Computed values

Calculations on triclinic PdS6Br2 (P-1, triclinic) with r2SCAN+rVV10 shifted to the HSE06 gap yield a long-wavelength refractive index of 2.52, an electronic part of the relative permittivity (ε_el) of 6.34, a 589 nm refractive index of 2.76, a long-wavelength refractive-index anisotropy of 0.554, a birefringence at a wavelength of 589 nm of 0.687 and a photon energy hν at the 1 per micron onset of direct absorption of 2.36 eV.
Calculations on monoclinic cerium silver chloride CeAgCl5 (C2/c, monoclinic) with r2SCAN+rVV10 shifted to the HSE06 gap yield a long-wavelength refractive index of 2.05, an electronic part of the relative permittivity (ε_el) of 4.20, a 589 nm refractive index of 2.39, a long-wavelength refractive-index anisotropy of 0.192, a birefringence at a wavelength of 589 nm of 0.410 and a photon energy hν at the 1 per micron onset of direct absorption of 2.23 eV.
Calculations on Cs2KV2F7 (I4/mmm) with r2SCAN+U shifted to the HSE06 gap yield a long-wavelength refractive index of 1.56, an electronic part of the relative permittivity (ε_el) of 2.43, a 589 nm refractive index of 1.57, a long-wavelength refractive-index anisotropy of 0.005, a birefringence at a wavelength of 589 nm of 0.006 and an Abbe's number of 60.
Calculations on cubic thallium calcium plutonium oxide Tl4CaPu3O12 (Im-3m, cubic) with r2SCAN shifted to the HSE06 gap yield a long-wavelength refractive index of 2.52, an electronic part of the relative permittivity (ε_el) of 6.38, a 589 nm refractive index of 3.61, a photon energy hν at the 1 per micron onset of direct absorption of 2.08 eV, a calculated E_onset − E_g of 0.11 eV and a photon energy hν at the 10 per micron onset of direct absorption of 2.11 eV.
Calculations on orthorhombic Cu2ZnGeSe2S2 (Fmm2, orthorhombic) with r2SCAN shifted to the HSE06 gap yield a long-wavelength refractive index of 2.88, an electronic part of the relative permittivity (ε_el) of 8.28, a 589 nm refractive index of 3.27, a long-wavelength refractive-index anisotropy of 0.185, a birefringence at a wavelength of 589 nm of 0.388 and a photon energy hν at the 1 per micron onset of direct absorption of 1.21 eV.
Calculations on cubic K-Pt compound K2Pt (Fm-3m, cubic) with r2SCAN shifted to the HSE06 gap yield a long-wavelength refractive index of 2.29, an electronic part of the relative permittivity (ε_el) of 5.27, a 589 nm refractive index of 2.74, a photon energy hν at the 1 per micron onset of direct absorption of 2.32 eV, a calculated E_onset − E_g of 0.07 eV and a photon energy hν at the 10 per micron onset of direct absorption of 2.52 eV.
With r2SCAN shifted to the HSE06 gap, we obtain for V2FeRuAs2 (Pm) a long-wavelength refractive index of 4.51, an electronic part of the relative permittivity (ε_el) of 20.4, a 589 nm refractive index of 6.88, a long-wavelength refractive-index anisotropy of 0.044, a birefringence at a wavelength of 589 nm of 0.234 and a photon energy hν at the 1 per micron onset of direct absorption of 1.88 eV.
With r2SCAN shifted to the HSE06 gap, we obtain for orthorhombic Cs2MoO2F4 (Cmc2_1, orthorhombic) a long-wavelength refractive index of 1.68, an electronic part of the relative permittivity (ε_el) of 2.84, a 589 nm refractive index of 1.71, a long-wavelength refractive-index anisotropy of 0.176, a birefringence at a wavelength of 589 nm of 0.194 and an Abbe's number of 40.
Calculations on trigonal rubidium sodium cerium bromide RbNaCeBr6 (P-31c, trigonal) with r2SCAN+rVV10 shifted to the HSE06 gap yield a long-wavelength refractive index of 1.80, an electronic part of the relative permittivity (ε_el) of 3.26, a 589 nm refractive index of 1.92, a long-wavelength refractive-index anisotropy of 0.002, a birefringence at a wavelength of 589 nm of 0.002 and a photon energy hν at the 1 per micron onset of direct absorption of 2.83 eV.
Calculations on orthorhombic gallium molybdenum selenide GaMo4Se8 (Imm2, orthorhombic) with r2SCAN shifted to the HSE06 gap yield a long-wavelength refractive index of 3.50, a long-wavelength refractive-index anisotropy of 0.014, a birefringence at a wavelength of 589 nm of 0.110, a photon energy hν at the 1 per micron onset of direct absorption of 0.92 eV, a calculated E_onset − E_g of 0.02 eV and a direct absorption coefficient at 589 nm of 4.3 per μm.
With r2SCAN+rVV10 shifted to the HSE06 gap, we obtain for triclinic LiAl(IO3)4 (P-1, triclinic) a long-wavelength refractive index of 2.02, an electronic part of the relative permittivity (ε_el) of 4.09, a 589 nm refractive index of 2.08, a long-wavelength refractive-index anisotropy of 0.185, a birefringence at a wavelength of 589 nm of 0.206 and an Abbe's number of 27.
With r2SCAN+U shifted to the HSE06 gap, we obtain for rhombohedral lead cerium iron oxide Pb2CeFeO6 (R3, rhombohedral) a long-wavelength refractive index of 2.74, an electronic part of the relative permittivity (ε_el) of 7.51, a 589 nm refractive index of 2.62, a long-wavelength refractive-index anisotropy of 0.032, a birefringence at a wavelength of 589 nm of 0.287 and a photon energy hν at the 1 per micron onset of direct absorption of 1.27 eV.
With r2SCAN+rVV10 shifted to the HSE06 gap, we obtain for monoclinic potassium gallium plutonium chloride KGaPu2Cl8 (P2/m, monoclinic) a long-wavelength refractive index of 1.85, an electronic part of the relative permittivity (ε_el) of 3.41, a 589 nm refractive index of 1.88, a long-wavelength refractive-index anisotropy of 0.018, a birefringence at a wavelength of 589 nm of 0.023 and an Abbe's number of 29.
Calculations on monoclinic K2CaP2O6 (C2/m, monoclinic) with r2SCAN shifted to the HSE06 gap yield a long-wavelength refractive index of 1.64, an electronic part of the relative permittivity (ε_el) of 2.68, a 589 nm refractive index of 1.65, a long-wavelength refractive-index anisotropy of 0.011, a birefringence at a wavelength of 589 nm of 0.010 and an Abbe's number of 60.
With r2SCAN+rVV10 shifted to the HSE06 gap, we obtain for monoclinic rubidium samarium holmium telluride Rb3Sm2HoTe6 (C2/m, monoclinic) a long-wavelength refractive index of 2.48, an electronic part of the relative permittivity (ε_el) of 6.14, a 589 nm refractive index of 2.78, a long-wavelength refractive-index anisotropy of 0.162, a birefringence at a wavelength of 589 nm of 0.298 and a photon energy hν at the 1 per micron onset of direct absorption of 2.78 eV.
Calculations on Suzuki-type Li6MgBr8 (Fm-3m, cubic) with r2SCAN shifted to the HSE06 gap yield a long-wavelength refractive index of 1.81, an electronic part of the relative permittivity (ε_el) of 3.29, a 589 nm refractive index of 1.84, an Abbe's number of 38, a photon energy hν at the 1 per micron onset of direct absorption of 5.97 eV and a calculated E_onset − E_g of 0.02 eV.